compound; case; functional; remark; formation energy at the electrode's Fermi level (against O2 molecules) [eV]; scavenging energy to move this site's O into the electrode (negative if favourable) (on an inner site of the electrode's N, which is pushed towards the interface or into it) [eV]; scavenging energy to move this site's O into the electrode (negative if favourable) (in a vacancy of N that the electrode already has) [eV]; energy to move this site's O to the nearer interface (negative if favourable) [eV]
V_O in a TiN(001)-electrode stack of amorphous Al2O3; within the amorphous Al2O3 layer, d = 8.7 Å from the electrode's outermost plane, interface 2, 3 Al neighbours, 8.6×10¹³ cm^-2; LAK; "one site in one model; not checked against measurements"; 6.63; 7.21; 2.14; 1.95